DD-RSH-CAM run on rhombohedral BaTiO₃, Si at the O position (remark: this charge state isn't settled) finished: d_min(Si–O), q = 0 = 1.72 Å, off-center displacement of Si (charge state 0) = 0.47 Å, d_min(Si–Ti), q = -2 = 2.24 Å, off-center displacement of Si (charge state -2) = 0.08 Å